{"formula": "Bi2ZnLa6", "sg": "P-62m", "xc": "r2SCAN+rVV10", "total spin mag. moment incl. SO coupling [μB per formula unit]": 5.82}
{"formula": "Zn2Au2MgBa", "sg": "P-3m1", "xc": "r²SCAN", "bulk elastic modulus [GPa]": 62}
{"formula": "MnSc3C3", "sg": "Cmcm", "xc": "r²SCAN", "logarithmic derivative of the magnetic moment with respect to volume": 5.57, "bulk modulus under hydrostatic loading [GPa]": 130}
{"formula": "Ir8Ni2Co", "sg": "C2/m", "xc": "r²SCAN", "Fermi-level DOS including spin-orbit effects [per eV per atom]": 0.97, "cohesive energy including spin-orbit coupling [eV atom⁻¹]": 5.89}